First-principles data

amorphous Ti59Zr24Pt11W6
functional: DFT-r2SCAN
remark: a learned potential made the glass
mass density ρm: 7.498 g/cc
CN_avg: 12.39
mean bond length: 2.968 angstrom
formation energy per atom (E_form): -0.142 eV/atom

amorphous Ti67La33 oxide
functional: DFT-r2SCAN
remark: a learned potential made the glass
ε(0): 28.275

amorphous silicon calcium oxide (Ca/(Si+Ca) = 0.47)
functional: r2SCAN+rVV10
remark: a learned potential made the glass
mass density ρm: 2.794 g/cc
Young's modulus of elasticity: 70.936 GPa
average number of nearest neighbors per cation: 5.025
mean bond length: 2.064 angstrom
formation energy per atom (E_form): -3.197 eV/atom

amorphous IGTO (Sn:Ga:In = 57:34:9)
functional: DFT-r2SCAN
remark: a learned potential made the glass
ε(0): 14.221

amorphous Ge31Sb16As11Se42
functional: r2SCAN+rVV10
remark: a learned potential made the glass
optical relative permittivity ε_opt: 12.5
static permittivity εs: 21.4

amorphous Te-As (11 at.% As, balance Te)
functional: r2SCAN+rVV10
remark: a learned potential made the glass; this method failed its lab check; its conductivities tend to be low
κAF at 300 K: 0.144 W/m-K
thermal diffusivity (300 K): 0.127 mm²/s

amorphous Ge-Te-Sb (38 at.% Te and 14 at.% Sb, balance Ge)
functional: r2SCAN+rVV10
remark: a learned potential made the glass
harmonic vibrational heat capacity per unit mass at 100 K: 0.188 kJ/(kg K)
harmonic vibrational heat capacity per unit mass at 150 K: 0.216 kJ/(kg K)
harmonic vibrational heat capacity per unit mass at 200 K: 0.229 kJ/(kg K)
harmonic vibrational heat capacity per unit mass at 250 K: 0.236 kJ/(kg K)
harmonic vibrational heat capacity per unit mass at 300 K: 0.239 kJ/(kg K)
harmonic vibrational heat capacity per unit mass at 400 K: 0.243 kJ/(kg K)

amorphous Se-Ge-As (34 at.% Ge and 29 at.% As, balance Se)
functional: DFT-r2SCAN
remark: a learned potential made the glass
ε(0): 17.113

amorphous yttrium zirconium aluminum oxide (Zr/(Y+Zr+Al) = 0.3, Al/(Y+Zr+Al) = 0.22)
functional: r2SCAN+rVV10
remark: a learned potential made the glass
mass density ρm: 4.906 g/cc
Young's modulus of elasticity: 124.087 GPa
average number of nearest neighbors per cation: 5.973
mean bond length: 2.163 angstrom
formation energy per atom (E_form): -3.666 eV/atom

amorphous Ga2O3, nitrogen incorporated on the oxygen site (NO), avg. over sites, EF = 0 at the VBM, N2 and O2 molecule references
functional: DFT-HSE06
remark: this method failed its lab check; a learned potential made the glass
defect formation energy E_f in the +1 charge state: 2.89 eV
defect formation energy E_f in the 0 charge state: 4.73 eV
defect formation energy E_f in the -1 charge state: 6.65 eV

amorphous Si26Ge12S53Te9
functional: r2SCAN+rVV10
remark: a learned potential made the glass
mass density ρm: 2.558 g/cc
Young's modulus of elasticity: 14.583 GPa
CN_avg: 2.737
mean bond length: 2.267 angstrom
formation energy per atom (E_form): -0.453 eV/atom

amorphous Sb30Te38Se32
functional: r2SCAN+rVV10
remark: a learned potential made the glass
harmonic vibrational heat capacity per unit mass at 100 K: 0.184 kJ/(kg K)
harmonic vibrational heat capacity per unit mass at 150 K: 0.204 kJ/(kg K)
harmonic vibrational heat capacity per unit mass at 200 K: 0.213 kJ/(kg K)
harmonic vibrational heat capacity per unit mass at 250 K: 0.218 kJ/(kg K)
harmonic vibrational heat capacity per unit mass at 300 K: 0.220 kJ/(kg K)
harmonic vibrational heat capacity per unit mass at 400 K: 0.223 kJ/(kg K)